We ran rev-vdW-DF2 on the reaction CHCHC(CC)CHCHCC* → CCHC(CC)CHCHCC* + H* on Ru(0001) (remark: not checked against measurements) and found that its reaction energy for separately adsorbed reactants and products is -0.31 eV.